Simulation summary

Formula & Symmetry & Case & Functional & N(E) within ~0.4 eV of EF [states/eV per atom] \\
\hline
orthorhombic Pd2B & Pnnm, no. 58 & Li substitutional on Pd, 1/16 substitution & r²SCAN+SOC & 0.251 \\